Simulation summary

harmonic transition-state theory on r²SCAN+rVV10//rev-vdW-DF2 predicts that the reaction Ru(CH2CHCH2)(cod)* → Ru(cod)* + CH2CHCH2* on Ru(0001) (cod: 1,5-cyclooctadiene) (remark: the same calculation in rev-vdW-DF2 missed its lab check on barriers; the saddle has no imaginary mode on a rigid slab) has a log10 kf(200 °C) in s⁻¹ of 10.8, a log10 kf(300 °C) in s⁻¹ of 11.3, a log10 kf(400 °C) in s⁻¹ of 11.7 and a 300 °C reverse rate constant per site at unit coverages, log10(k/s⁻¹) of 8.3.

harmonic transition-state theory on rev-vdW-DF2 predicts that MoOCl* → MoO* + Cl* on Mo(110) (remark: this method missed its lab check on barriers) has a log10 kf(200 °C) in s⁻¹ of 8.5, a log10 kf(300 °C) in s⁻¹ of 9.2, a log10 kf(400 °C) in s⁻¹ of 9.7 and a 300 °C reverse rate constant per site at unit coverages, log10(k/s⁻¹) of 10.6.